First-principles data

CdTe in Pmmn / r2SCAN+SOC / valence spin splitting: 0.00 meV / valence spin splitting coefficient α: 0.00 eV Å / conduction spin splitting: 0.00 meV / conduction spin splitting coefficient α: 0.00 eV Å
K2HgCl4·H2O in Pbam, no. 55 / r2SCAN+SOC / valence spin splitting: 0.00 meV / valence spin splitting coefficient α: 0.00 eV Å / conduction spin splitting: 0.00 meV / conduction spin splitting coefficient α: 0.00 eV Å
CaBiSe2F in P4/nmm / r2SCAN+SOC / valence spin splitting: 0.00 meV / valence spin splitting coefficient α: 0.00 eV Å / conduction spin splitting: 0.00 meV / conduction spin splitting coefficient α: 0.00 eV Å
C8H5BrCl3N3 in P21/m, no. 11 / r2SCAN+SOC / valence spin splitting: 0.00 meV / valence spin splitting coefficient α: 0.00 eV Å / conduction spin splitting: 0.00 meV / conduction spin splitting coefficient α: 0.00 eV Å
NaTl3Cl6 in P21/c, no. 14 / r2SCAN+SOC / valence spin splitting: 0.00 meV / valence spin splitting coefficient α: 0.00 eV Å / conduction spin splitting: 0.00 meV / conduction spin splitting coefficient α: 0.00 eV Å
Ba2ZnAs2 in Cmc21, no. 36 / r2SCAN+SOC / valence spin splitting: 0.00 meV / valence spin splitting coefficient α: 0.07 eV Å / conduction spin splitting: 20 meV
In7Te10 in R32, no. 155 / r2SCAN+SOC / valence spin splitting: 9 meV / valence spin splitting coefficient α: 0.18 eV Å / conduction spin splitting: 6 meV / conduction spin splitting coefficient α: 0.31 eV Å
C24H18Cu2I2N4O3 in C2, no. 5 / r2SCAN+SOC / valence spin splitting: 9 meV / conduction spin splitting: 0.00 meV
CsRe3S4Br2 in P21/c, no. 14 / r2SCAN+SOC / valence spin splitting: 0.00 meV / valence spin splitting coefficient α: 0.00 eV Å / conduction spin splitting: 0.00 meV / conduction spin splitting coefficient α: 0.00 eV Å
Sn2TeSe6 in C2/m, no. 12 / r2SCAN+SOC / valence spin splitting: 0.00 meV / valence spin splitting coefficient α: 0.00 eV Å / conduction spin splitting: 0.00 meV / conduction spin splitting coefficient α: 0.00 eV Å
RbCuO in I4/mmm, no. 139 / r2SCAN+SOC / valence spin splitting: 0.00 meV / valence spin splitting coefficient α: 0.00 eV Å / conduction spin splitting: 0.00 meV / conduction spin splitting coefficient α: 0.00 eV Å
rubidium acetylide in Pnma, no. 62 / r2SCAN+SOC / valence spin splitting: 0.00 meV / valence spin splitting coefficient α: 0.00 eV Å / conduction spin splitting: 0.00 meV / conduction spin splitting coefficient α: 0.00 eV Å
C13H13BrO3S in P-1, no. 2 / r2SCAN+SOC / valence spin splitting: 0.00 meV / valence spin splitting coefficient α: 0.00 eV Å / conduction spin splitting: 0.00 meV / conduction spin splitting coefficient α: 0.00 eV Å
NaAgPdF6 in P-31c, no. 163 / r2SCAN+SOC / valence spin splitting: 0.00 meV / valence spin splitting coefficient α: 0.00 eV Å / conduction spin splitting: 0.00 meV / conduction spin splitting coefficient α: 0.00 eV Å
SnRuTe in P21/c, no. 14 / r2SCAN+SOC / valence spin splitting: 0.00 meV / valence spin splitting coefficient α: 0.00 eV Å / conduction spin splitting: 0.00 meV / conduction spin splitting coefficient α: 0.00 eV Å
C12H32CaO19 in C2, no. 5 / r2SCAN+SOC / valence spin splitting: 0.00 meV / conduction spin splitting: 0.00 meV
Bi2MgPtO6 in P21/c, no. 14 / r2SCAN+SOC / valence spin splitting: 0.00 meV / valence spin splitting coefficient α: 0.00 eV Å / conduction spin splitting: 0.00 meV / conduction spin splitting coefficient α: 0.00 eV Å
C5H7N3O3 in P21/c, no. 14 / r2SCAN+SOC / valence spin splitting: 0.00 meV / valence spin splitting coefficient α: 0.00 eV Å / conduction spin splitting: 0.00 meV / conduction spin splitting coefficient α: 0.00 eV Å
KAlH4P4O14 in P-1, no. 2 / r2SCAN+SOC / valence spin splitting: 0.00 meV / valence spin splitting coefficient α: 0.00 eV Å / conduction spin splitting: 0.00 meV / conduction spin splitting coefficient α: 0.00 eV Å
BaCa2BiAs in P4mm, no. 99 / r2SCAN+SOC / valence spin splitting: 0.00 meV / conduction spin splitting: 6 meV / conduction spin splitting coefficient α: 0.26 eV Å
Ba2MgO3 in C2/c, no. 15 / r2SCAN+SOC / valence spin splitting: 0.00 meV / valence spin splitting coefficient α: 0.00 eV Å / conduction spin splitting: 0.00 meV / conduction spin splitting coefficient α: 0.00 eV Å
C16H14N2O10 in P-1, no. 2 / r2SCAN+SOC / valence spin splitting: 0.00 meV / valence spin splitting coefficient α: 0.00 eV Å / conduction spin splitting: 0.00 meV / conduction spin splitting coefficient α: 0.00 eV Å
Ca2Te3O8 in C2/c / r2SCAN+SOC / valence spin splitting: 0.00 meV / valence spin splitting coefficient α: 0.00 eV Å / conduction spin splitting: 0.00 meV / conduction spin splitting coefficient α: 0.00 eV Å
NaLi3FeH6 in R-3m / r2SCAN+SOC / valence spin splitting: 0.00 meV / valence spin splitting coefficient α: 0.00 eV Å / conduction spin splitting: 0.00 meV / conduction spin splitting coefficient α: 0.00 eV Å
PtS2Cl2 in C2/m, no. 12 / r2SCAN+SOC / valence spin splitting: 0.00 meV / valence spin splitting coefficient α: 0.00 eV Å / conduction spin splitting: 0.00 meV / conduction spin splitting coefficient α: 0.00 eV Å
Ca3Th2ZrP6 in C2/m, no. 12 / r2SCAN+SOC / valence spin splitting: 0.00 meV / valence spin splitting coefficient α: 0.00 eV Å / conduction spin splitting: 0.00 meV / conduction spin splitting coefficient α: 0.00 eV Å
Cs2KPaS4 in P2/m, no. 10 / r2SCAN+SOC / valence spin splitting: 0.00 meV / valence spin splitting coefficient α: 0.00 eV Å / conduction spin splitting: 0.00 meV / conduction spin splitting coefficient α: 0.00 eV Å
W(PO4)2 in P-3m1, no. 164 / r2SCAN+SOC / valence spin splitting: 0.00 meV / valence spin splitting coefficient α: 0.00 eV Å / conduction spin splitting: 0.00 meV / conduction spin splitting coefficient α: 0.00 eV Å
CeSe2Cl2 in C2/m, no. 12 / r2SCAN+SOC / valence spin splitting: 0.00 meV / valence spin splitting coefficient α: 0.00 eV Å / conduction spin splitting: 0.00 meV / conduction spin splitting coefficient α: 0.00 eV Å
Hf3N4 in C2/m / r2SCAN+SOC / valence spin splitting: 0.00 meV / valence spin splitting coefficient α: 0.00 eV Å / conduction spin splitting: 0.00 meV / conduction spin splitting coefficient α: 0.00 eV Å
CaBiS2Cl in C2/m, no. 12 / r2SCAN+SOC / valence spin splitting: 0.00 meV / valence spin splitting coefficient α: 0.00 eV Å / conduction spin splitting: 0.00 meV / conduction spin splitting coefficient α: 0.00 eV Å
ThFeH6 in R-3m, no. 166 / r2SCAN+SOC / valence spin splitting: 0.00 meV / valence spin splitting coefficient α: 0.00 eV Å / conduction spin splitting: 0.00 meV / conduction spin splitting coefficient α: 0.00 eV Å